Computed values

Within MACE-MPA-0+D3(BJ) (machine-learned potential), GaInO6Sc2 in #164 ((0001) plane strained biaxially by +0.8%) is found to have a strain energy of 1.759 meV/atom and a mean in-plane normal stress in the tension-positive convention of 2.807 GPa.

Within r²SCAN, HSi3Y5 in #193 is found to have a mean atomic volume of 21.6 Å^3/atom.

Within SCAN, AlGaIn2O6 in #8 is found to have a computed band-gap energy of 1.95 eV.

Within PBEsol, delta-MoN in #186 (-3% uniaxial deformation along [0001]) (remark: doubtful) is found to have a strain energy of 17.89 meV/atom.

Ba2HfO6Pb in #123 was studied in SevenNet-l3i5 (machine-learned potential), where its modulus of rigidity (Hill average) equals 77.14 GPa, its E_VRH equals 192.3 GPa, its elastic modulus C11 equals 247.3 GPa, its elastic modulus C12 equals 70.57 GPa, its elastic modulus C13 equals 66.44 GPa and its elastic modulus C33 equals 237.3 GPa.

Within LDA, Ag3Bi in #187 is found to have a formation energy from the elements of 0.21 eV per atom.

L12 Al3Sc was studied in PBEsol, where its near-Fermi-level density of states (DOS, window half-width ≈ 0.2 eV) equals 0.314 states/eV per atom and its mean Fermi speed equals 7.577 10⁵ m/s.

ThZn2 in #191 ([1-100]–[11-20] shear strain: +1.2%) was studied in r²SCAN (remark: without LO-TO splitting), where its highest phonon wavenumber at q = 0 (without LO–TO splitting) equals 194 1/cm.